Calculated properties

[rev-vdW-DF2//r2SCAN+rVV10] O-covered NiAl(110) at a coverage of 26.0 O atoms/nm², starting from the clean surface, in-plane supercell area: 0.92 nm2 (remark: a rebuilt layer, which a real surface needn't reach; r2SCAN+rVV10 missed its lab check on level shifts): electron work function = 8.05 eV, ΔΦ relative to the unmodified surface = 3.17 eV
[rev-vdW-DF2] an adlayer of C2H5 on Rh(111), 1.01 nm² cell: Φ(θ = 1.0 nm⁻²) = 5.04 eV, average QTAIM (Bader) charge per adsorbate at 1.0 nm⁻² = -0.07 e, Φ(θ = 2.0 nm⁻²) = 4.78 eV, average QTAIM (Bader) charge per adsorbate at 2.0 nm⁻² = -0.09 e, Φ(θ = 3.0 nm⁻²) = 4.58 eV, average QTAIM (Bader) charge per adsorbate at 3.0 nm⁻² = -0.11 e
[PBEsol on rescaled r2SCAN geometries] RhSi (P213, cubic), free-standing [100] NW (diameter 0.46 nm), 6 atoms per unit cell, composition Rh3Si3 (remark: this method missed its lab check on elements' work functions; partly reconstructed from the ideal cut): Φ = 4.52 eV
[rev-vdW-DF2] B adlayer on the Ru(10-11) surface, periodic surface cell of 0.93 square nanometres: Φ(θ = 11.9 nm⁻²) = 5.04 eV, average QTAIM (Bader) charge per adsorbate at 11.9 nm⁻² = -0.03 e, Φ(θ = 15.1 nm⁻²) = 5.02 eV, average QTAIM (Bader) charge per adsorbate at 15.1 nm⁻² = -0.03 e, Φ(θ = 17.3 nm⁻²) = 5.21 eV, average QTAIM (Bader) charge per adsorbate at 17.3 nm⁻² = -0.05 e
[r2SCAN+rVV10] pseudomorphic W film on monolayer WS2, 2 monolayers: electron work function = 4.08 eV, min. distance, first deposited layer to substrate sulfur atoms = 2.54 Å, average Bader charge of the first-layer atoms = 0.22 e, abs(m_s) per atom in the topmost layer, Hirshfeld partitioning = 0.00 μB, d-band center of the top layer relative to the Fermi level = 0.26 eV
[rev-vdW-DF2] cyclopentadienyl adsorbates on molybdenum (321), periodic surface cell of 1.67 square nanometres (remark: a forced packing, past saturation): Φ(θ = 4.8 nm⁻²) = 3.73 eV, average QTAIM (Bader) charge per adsorbate at 4.8 nm⁻² = -0.84 e, Φ(θ = 5.4 nm⁻²) = 4.08 eV, average QTAIM (Bader) charge per adsorbate at 5.4 nm⁻² = -0.74 e
[r2SCAN+rVV10] Cu lattice-matched in-plane to an V(110) substrate, 3 monolayers (remark: the slab's magnetism may be an artefact): electron work function = 4.69 eV, min. distance, first deposited layer to substrate vanadium atoms = 2.54 Å, average Bader charge of the first-layer atoms = -0.30 e, abs(m_s) per atom in the topmost layer, Hirshfeld partitioning = 0.00 μB, d-band center of the top layer relative to the Fermi level = -2.34 eV
[rev-vdW-DF2] an adlayer of atomic I on Ni/Si-terminated NiSi(111), 1.16 nm² cell: Φ(θ = 0.9 nm⁻²) = 5.00 eV, average QTAIM (Bader) charge per adsorbate at 0.9 nm⁻² = -0.45 e, Φ(θ = 1.7 nm⁻²) = 5.04 eV, average QTAIM (Bader) charge per adsorbate at 1.7 nm⁻² = -0.44 e, Φ(θ = 2.6 nm⁻²) = 5.06 eV, average QTAIM (Bader) charge per adsorbate at 2.6 nm⁻² = -0.44 e
[rev-vdW-DF2] adsorbed NH on Si-terminated IrSi(011), with lattice axes ordered b < a < c, periodic surface cell of 1.57 square nanometres (remark: the surface itself rearranges; the thin slab's top layer has slid): Φ(θ = 13.3 nm⁻²) = 4.12 eV, average QTAIM (Bader) charge per adsorbate at 13.3 nm⁻² = -1.13 e
[rev-vdW-DF2] adlayer of tmeda on Si-terminated NiSi2(111), 1.15 nm² cell, tmeda: tetramethylethylenediamine (remark: lies above a mixture of thinner and denser layers in rev-vdW-DF2): Φ(θ = 1.7 nm⁻²) = 2.78 eV, average QTAIM (Bader) charge per adsorbate at 1.7 nm⁻² = -0.05 e
[rev-vdW-DF2] CH3 on Al-terminated theta-CuAl2(001), periodic surface cell of 1.46 square nanometres: Φ(θ = 8.2 nm⁻²) = 4.59 eV, average QTAIM (Bader) charge per adsorbate at 8.2 nm⁻² = -0.68 e, Φ(θ = 9.6 nm⁻²) = 4.52 eV, average QTAIM (Bader) charge per adsorbate at 9.6 nm⁻² = -0.68 e
[r2SCAN+rVV10] pseudomorphic Ru on bare cubic TaN(100), 1 monolayer (remark: depends on the slab's thickness, as the crystal is unstable; includes a change of the substrate itself; a soft, vacancy-free slab, unlike the real crystal; the slab's layers can slide, which moves energies by 0.2 eV): electron work function = 3.87 eV, min. distance, first deposited layer to substrate nitrogen atoms = 2.02 Å, average Bader charge of the first-layer atoms = -0.32 e, abs(m_s) per atom in the topmost layer, Hirshfeld partitioning = 0.00 μB, d-band center of the top layer relative to the Fermi level = -1.15 eV
[r2SCAN+rVV10] pseudomorphic Ru on Ir(111), 2 monolayers: electron work function = 5.14 eV, min. distance, first deposited layer to substrate iridium atoms = 2.68 Å, average Bader charge of the first-layer atoms = 0.17 e, abs(m_s) per atom in the topmost layer, Hirshfeld partitioning = 0.00 μB, d-band center of the top layer relative to the Fermi level = -1.65 eV
[r2SCAN+rVV10] Pb lattice-matched in-plane to an Mg(0001) substrate, 3 monolayers: electron work function = 3.91 eV, min. distance, first deposited layer to substrate magnesium atoms = 3.24 Å, abs(m_s) per atom in the topmost layer, Hirshfeld partitioning = 0.00 μB
[rev-vdW-DF2] NH3 adlayer on the Ir(211) surface, periodic surface cell of 1.09 square nanometres: Φ(θ = 7.3 nm⁻²) = 2.23 eV, average QTAIM (Bader) charge per adsorbate at 7.3 nm⁻² = 0.04 e
[rev-vdW-DF2] NO adlayer on the Ru/Si-terminated RuSi(110) surface (CsCl structure), periodic surface cell of 0.97 square nanometres: Φ(θ = 8.2 nm⁻²) = 5.32 eV, average QTAIM (Bader) charge per adsorbate at 8.2 nm⁻² = -0.81 e, Φ(θ = 9.3 nm⁻²) = 5.29 eV, average QTAIM (Bader) charge per adsorbate at 9.3 nm⁻² = -0.74 e, Φ(θ = 10.3 nm⁻²) = 5.76 eV, average QTAIM (Bader) charge per adsorbate at 10.3 nm⁻² = -0.66 e
[rev-vdW-DF2] an adlayer of atomic C on Si/Ti-terminated C54-TiSi2(131) (axes a < b < c), 1.11 nm² cell (remark: the surface itself rearranges; may be far too high, as forms that rebuild the surface were set aside): Φ(θ = 10.0 nm⁻²) = 4.96 eV, average QTAIM (Bader) charge per adsorbate at 10.0 nm⁻² = -2.29 e
[rev-vdW-DF2] single Ta atom on S-deficient freestanding monolayer 1H-NbS2, one S atom removed from the top surface, landing site when arriving from above, periodic 47-atom sheet: work function on the adatom side of the sheet = 5.61 eV
[PBEsol on rescaled r2SCAN geometries] TaN (P-6m2), free-standing 0.72 nm thick (0001) film, 5 atomic layers, both faces Ta-terminated (remark: this method missed its lab check on elements' work functions): Φ = 5.18 eV
[r2SCAN+rVV10] one Al atom on free-standing graphene with a divacancy whose 4 rim atoms each carry one H, where it lands, in a periodic sheet of 74 atoms: work function on the adatom side of the sheet = 4.17 eV
[r2SCAN+rVV10] initially bare Al(110), after adsorbing 1.1 F per nm², 0.90 nm² cell (remark: this method missed its lab check on level shifts): electron work function = 4.68 eV, ΔΦ relative to the unmodified surface = 0.50 eV
[RPBE//r2SCAN+rVV10] Cu(100) slab, initially bare, with Br surface coverage of 11.8 atoms per square nanometre, in-plane supercell area: 1.01 nm2 (remark: a rebuilt layer, which a real surface needn't reach; r2SCAN+rVV10 missed its lab check on level shifts): electron work function = 5.77 eV, ΔΦ relative to the unmodified surface = 1.42 eV
[rev-vdW-DF2] layer of adsorbed (CH3)3CN on aluminum-terminated Al3Ta (110), periodic surface cell of 1.86 square nanometres (remark: lies above a mixture of thinner and denser layers in rev-vdW-DF2): Φ(θ = 3.8 nm⁻²) = 2.98 eV
[r2SCAN+rVV10] W lattice-matched in-plane to an Pt(110) substrate, 3 monolayers (remark: the program warned about an electronic state; the slab's magnetism may be an artefact): electron work function = 4.45 eV, min. distance, first deposited layer to substrate platinum atoms = 2.69 Å, average Bader charge of the first-layer atoms = 0.75 e, abs(m_s) per atom in the topmost layer, Hirshfeld partitioning = 0.26 μB, d-band center of the top layer relative to the Fermi level = 0.10 eV